{"formula": "rhombohedral CaNi4O8", "sg": "R-3m, rhombohedral", "case": "gold substitutional on nickel (site 1 of 2), 1 in every 8 substituted", "xc": "PBEsol", "N(E) within ~0.4 eV of EF [states/eV per atom]": 0.431, "spin polarization near the Fermi level [%]": 36.81, "net spin magnetic moment per cell [μ_B]": 4.825, "maximum site-projected spin moment [μ_B]": 1.449}
{"formula": "Sc8Se", "sg": "P-62m", "case": "neutral Sc interstitial, 27-atom cell", "xc": "vdW-DF3-opt2", "N(E) within ~0.4 eV of EF [states/eV per atom]": 1.275}
{"formula": "RuNi", "sg": "P3m1", "case": "Cu substituting for Ni (site 3 of 4), 6.25% Cu", "xc": "HSE06", "N(E) within ~0.4 eV of EF [states/eV per atom]": 0.705}
{"formula": "orthorhombic TaRuCoPt", "sg": "Pmmm, orthorhombic", "case": "manganese substitutional on cobalt, 1 in every 8 substituted", "xc": "r²SCAN", "N(E) within ~0.4 eV of EF [states/eV per atom]": 0.533, "spin polarization near the Fermi level [%]": -29.64, "net spin magnetic moment per cell [μ_B]": 14.69, "maximum site-projected spin moment [μ_B]": 3.703}
{"formula": "TiMo7", "sg": "R-3m", "case": "neutral Mo vacancy (site 3 of 3), 32-atom cell", "xc": "WC", "N(E) within ~0.4 eV of EF [states/eV per atom]": 0.697}
{"formula": "monoclinic Mg2B", "sg": "C2/m, monoclinic", "case": "phosphorus substitutional on boron, 1 in every 18 substituted", "xc": "r²SCAN", "N(E) within ~0.4 eV of EF [states/eV per atom]": 0.275}
{"formula": "tetragonal MgZr4Cu", "sg": "P4/mmm, tetragonal", "case": "neutral copper vacancy, 24-atom simulation cell", "xc": "LDA", "N(E) within ~0.4 eV of EF [states/eV per atom]": 0.869}
{"formula": "C14 TiZn2", "sg": "P63/mmc, hexagonal", "case": "gallium substitutional on zinc (12-fold site), 1 in every 24 substituted", "xc": "PBEsol", "N(E) within ~0.4 eV of EF [states/eV per atom]": 0.731, "spin polarization near the Fermi level [%]": -16.24, "maximum site-projected spin moment [μ_B]": 0.908}
{"formula": "tetragonal TiWPt2Si4", "sg": "P4/mmm, tetragonal", "case": "niobium substitutional on titanium, 1 in every 4 substituted", "xc": "HSE06", "N(E) within ~0.4 eV of EF [states/eV per atom]": 0.344}
{"formula": "4H(a)-tantalum diselenide", "xc": "r²SCAN", "N(E) within ~0.4 eV of EF [states/eV per atom]": 0.636}
{"formula": "trigonal dizirconium carbide", "sg": "P-3m1, trigonal", "case": "titanium substitutional on zirconium, doped with 12.5% titanium", "xc": "TM", "N(E) within ~0.4 eV of EF [states/eV per atom]": 0.816}
{"formula": "tetragonal ordered Hf0.25Ti0.25Zr1.5Pd", "sg": "I4mm, tetragonal", "xc": "PBEsol", "N(E) within ~0.4 eV of EF [states/eV per atom]": 0.733, "Hill-averaged shear modulus GH [GPa]": 52.86, "VRH Young's modulus [GPa]": 140.7, "highest zone-center phonon frequency of the computed cell [cm-1]": 241.0, "ΔE_mix vs. P4mm HfZr3Pd2 and P4mm TiZr3Pd2 [meV atom⁻¹]": 4.716, "isotropic Poisson ratio (VRH)": 0.331}